Computed values

[DFT-HSE06] orthorhombic lanthanum tantalate, Rh substitutional on Ta (Rh_Ta), 25% Rh: length of lattice vector a = 3.913 angstrom, length of lattice vector b = 14.73 angstrom, unit-cell parameter c = 5.597 angstrom, mean distance between the dopant and its 6 nearest neighbours = 1.948 angstrom, atomic volume change ΔΩ/Ω0 = -1.904 %
[DFT-r2SCAN] rhombohedral TlO3Br (R3m): length of lattice vector a = 6.137 angstrom, ρ_calc = 6.209 g/cm^3, avg. NN distance rNN = 1.921 angstrom, mean Br–neighbor distance (3 nearest neighbors) = 1.667 angstrom [measured: a = 6.149, c = 8.049 Å (KBrO3 type)]
[DFT-HSE06] Na2TeO3 (P21/c), N substituting for O (site 3 of 3), 1 in 24: length of lattice vector a = 4.973 angstrom, length of lattice vector b = 10.33 angstrom, unit-cell parameter c = 6.896 angstrom, mean dopant–nearest-neighbour distance = 1.949 angstrom, atomic volume change ΔΩ/Ω0 = 0.612 %
[DFT-r2SCAN] tetragonal Zn2Co2Cr (I4/mmm), Ti substitutional on Cr (Ti_Cr), 1 in 5: length of lattice vector a = 2.622 angstrom, unit-cell parameter c = 17.09 angstrom, mean distance between the dopant and its 12 nearest neighbours = 2.554 angstrom, atomic volume change ΔΩ/Ω0 = 1.696 %
[DFT-r2SCAN] tetragonal TaRb2SCl5 (I4mm), N substitutional on S (N_S), 1 in 4: length of lattice vector a = 7.043 angstrom, unit-cell parameter c = 10.30 angstrom, mean dopant–nearest-neighbour distance = 1.766 angstrom, atomic volume change ΔΩ/Ω0 = -1.183 %
[DFT-r2SCAN] hexagonal yttrium oxide (P-3m1), As substitutional on O (As_O) (4-fold site), 11.1% As: length of lattice vector a = 3.879 angstrom, unit-cell parameter c = 6.111 angstrom, mean distance between the dopant and its 4 nearest neighbours = 2.769 angstrom, atomic volume change ΔΩ/Ω0 = 17.68 %
[DFT-HSE06] BaCoSO (P21/m), Na substituting for Ba, 1 in 8: length of lattice vector a = 3.972 angstrom, length of lattice vector b = 6.086 angstrom, unit-cell parameter c = 6.719 angstrom, mean distance between the dopant and its 4 nearest neighbours = 2.913 angstrom, atomic volume change ΔΩ/Ω0 = -0.347 %
[DFT-r2SCAN] Ba3Mg2Al7 (C2/m), Li substituting for Mg, 1 in 6: length of lattice vector a = 10.38 angstrom, length of lattice vector b = 5.993 angstrom, unit-cell parameter c = 10.13 angstrom, mean distance between the dopant and its 6 nearest neighbours = 2.884 angstrom, atomic volume change ΔΩ/Ω0 = -0.420 %